Simulation summary

WC predicts that 3C-CSi (F-43m) ([110] axis strained uniaxially by +2.4%) (remark: doubtful: differences from other cells or methods may come from unequal k-meshes, smearings or other settings) has a me* of 0.30 m_e. When unstrained CSi (zincblende, F-43m) is measured, the electron mass is 0.31 m_e.

DFT-LDA predicts that InAl3P4 (P-4m2) (on the lattice of InGa3P4) has a me* of 0.32 m_e.

PBEsol+SOC predicts that antifluorite Na2Se has a me* of 0.23 m_e.

DFT-LDA predicts that c-BN (+2% (111) biaxial strain) has a me* of 0.39 m_e.

GGA-PBE gives O3-CoNaO2 (R-3m) (+1% (0001) biaxial strain) a me* of 1.14 m_e.

GGA-PBE predicts that SnSiO4 (Cmmm) has a me* of 0.27 m_e.

optB88-vdW gives the gallium aluminum nitride Ga2AlN3 (I-4m2) a me* of 0.20 m_e.

GGA-PBEsol predicts that the indium aluminum nitride In2AlN3 (P-3m1) ([0001] axis strained uniaxially by -2.4%) has a me* of 0.15 m_e.

GGA-PBE predicts that MgAl2S4 (Fd-3m) has a me* of 0.39 m_e.

GGA-PBEsol predicts that Al2As2InP (I-4m2) (+0.75% (001) biaxial strain) has a me* of 0.10 m_e.

GGA-PBEsol predicts that the scandium aluminum nitride Sc2AlN3 (I4/mmm) ([001] axis strained uniaxially by +3%) (remark: doubtful: the gap is so narrow that the bands may be inverted) has a me* of 0.18 m_e.

RPBE predicts that rhombohedral KNbO3 (R3m) (-1.5% (0001) biaxial strain) has a me* of 1.12 m_e.

GLLB-SC gives hexagonal Na3Sb (P63/mmc) a me* of 0.15 m_e.

DFT-LDA predicts that cooperite (PtS) (uniaxially strained by -2.25% along [001], zero transverse strain) (remark: doubtful) has a me* of 0.31 m_e.

GGA-PBE gives B3InN4 (P-43m) a me* of 0.88 m_e.

DFT-LDA predicts that the lithium beryllium antimonide LiBeSb (P4/nmm) (remark: doubtful) has a me* of 0.68 m_e.